DFT results

the gas-phase dissociative electron attachment e⁻ + AcOnBu → CH3C(O)OCH2⁻ + nPr, parent molecule: butyl acetate / ωB97M-V//ωB97X-D3(BJ) (remark: not checked against measurements) / thermochemical threshold energy at 0 K 3.20 eV
gas-phase ion-pair formation e⁻ + HfMeF2 → HfMeF⁺ + F⁻ + e⁻ / ωB97M-V//ωB97X-D3(BJ) (remark: not checked against measurements) / thermochemical threshold energy at 0 K 10.41 eV